r²SCAN with HSE06 band edges predicts that interstitial O in zinc-blende ZnSe (F-43m) (remark: a lower state may be missing) has a maximum stable charge state, q_max of 1 e.

HSE06 gives a K substitutional on Al (K_{Al}) in Al1 In1 P2 (P4̄m2, no. 115) (remark: a further charge may be stable) a maximum stable charge state, q_max of 1 e and a lower limit of the stable charge states of -2 e.

HSE06 gives a Ca substitutional on Bi (Ca_{Bi}) in tellurobismuthite (dibismuth tritelluride) (remark: this method missed its lab check) a maximum stable charge state, q_max of 0.00 e and a lower limit of the stable charge states of -1 e.

DD-RSH-CAM gives a Mg interstitial (Mgᵢ) in zinc-blende cadmium(II) telluride (F4̄3m, no. 216) (remark: a further charge may be stable; a lower state may be missing; this method missed its lab check) a maximum stable charge state, q_max of 2 e and a lower limit of the stable charge states of 0.00 e.